| compound | symmetry | case | theory | remark | result |
|---|---|---|---|---|---|
| Mg17N24Ta8 | C2/m, no. 12 | - | PBEsol | - | K0 184 GPa |
| Be16Cu4GePt3 | R3m, no. 160 | - | r²SCAN | - | V/N 9.4 Å3/atom |
| Rh3Sn2Y | P6/mmm, no. 191 | - | r²SCAN | - | K0 147 GPa |
| GdSiS3 | P21/c | - | r²SCAN | - | formation enthalpy -1.52 eV/atom |
| MgBe2Al2N4 | P-3m1 | - | r²SCAN | - | mass per unit volume 3.18 g cm⁻³; decomposition energy (negative if stable) 87 meV/atom; E_coh 5.27 eV/atom |
| SiTe2 | I-43m | (110) surface | r²SCAN | - | E_surf 0.24 J m⁻² |
| BrLa5O3Re2Sb2Si2 | P4/nmm, no. 129 | - | r2SCAN+rVV10 | - | mass per unit volume 7.62 g cm⁻³; decomposition energy (negative if stable) 69 meV/atom; E_coh 6.16 eV/atom; total density of states (TDOS) at EF 0.44 per eV per atom |
| LiO2W | P-1, no. 2 | (011) surface plane | r²SCAN | may be polar | E_surf 1.93 J m⁻² |
| Hf12RuTi35 | Pm, no. 6 | - | r²SCAN | - | net magnetization 0.00 μB/atom |
| AsOsSb | Pmn2_1, no. 31 | - | HSE06 | - | calculated smallest valence-to-conduction band separation at the same k-point 1.54 eV; calculated band gap with SOC 1.01 eV |
| Ca2ErO6Ta | Pc, no. 7 | (010) surface plane, against: GaAs | band alignment (HSE06, as a correction to r2SCAN) | 4f levels left out | HSE06 CBO vs. GaAs 2.90 eV; HSE06 hole injection barrier from GaAs 1.89 eV; minimum carrier injection barrier from GaAs at the lowest-energy surface in HSE06 1.89 eV |
| Ca3Ge3Zn | C2/m, no. 12 | - | r²SCAN | - | average vacancy-set energy 0.41 eV |